compound	symmetry	case	theory	result
FeNiB2	Pmc21	-0.8% uniaxial strain along [010]	PET-OMat-S (machine-learned potential)	volume 8 Å³ per atom
ordered W₀.₅Mo₀.₅O₃	Amm2	P = 6 GPa	MACE-MPA-0 (machine-learned potential)	volume 14 Å³ per atom
InGa3Se4	P3m1	+0.75% uniaxial strain along [11-20]	PET-OMat-S+D3(BJ) (machine-learned potential)	energy relative to the unstrained cell 0.282 meV/atom; uniaxial stress, positive in tension 0.509 GPa
TiSSe	-	two-dimensional crystal	rSCAN	density of states within about 0.2 eV of the Fermi level 0.208 states/eV per atom